First-principles data

4H-silicon carbide (P6$_3$mc, No. 186), Si$_{i}$ defect, polytype 4H, defect charge -2, local symmetry C1 by DFT-r2SCAN (remark: further local modes may be missing) => ⟨d(Si–C)⟩ over 2 C neighbors of the defect Si 1.859 Å, net μ$_{spin}$ 0 μB